Simulation summary

Task: estimate the r2SCAN result for interstitial O at the (101)[010] symmetric tilt grain boundary in θ-CuAl2 (1.08 solute atoms per nm²) (remark: not checked against measurements; a lower structure of the clean boundary exists).
Answer: segregation energy from the same sort of site in bulk CuAl2 (negative if bound) (most stable site) -0.54 eV